At the r2SCAN level, Mn2O6Zr (P42/mnm) shows an E(lowest non-altermagnetic order) − E(lowest altermagnetic order) of -19.6 meV per magnetic atom.
At the r²SCAN+rVV10 level, Fe2ScSbS5 (P21/m) shows a D_calc of 3.78 g/cm^3, a cohesion energy of 4.47 eV per atom and a Fermi-level density of states of 0.283 per eV per atom.
At the r2SCAN level, the (001) surface of YBO3 (Pnma) (remark: perhaps lowered by a distortion) shows a surface formation energy of 0.46 J/m^2.
According to r²SCAN+rVV10, CoSiTe4 (P21) has a ΔEf of -0.01 eV per atom.
At the r2SCAN level, FeN (P42/mnm) shows a maximum atomic magnetic moment μ_max of 3.22 μB, a μ_0M_s of 0.00 T and a FM stabilisation energy against the most favourable competing order of -576 meV per magnetic atom.
At the r2SCAN level, Mo5B3 (I4/mcm) shows a ΔEf of -0.37 eV per atom.
At the r2SCAN level, O6RuY2 (Pbca) shows a D_calc of 5.46 g/cm^3, a ΔE vs. competing phases of 25 meV per atom and a cohesion energy of 6.12 eV per atom.
According to r2SCAN, post-perovskite F3NaNi has a G-modulus of 35 GPa and an elastic modulus (E) of 92 GPa.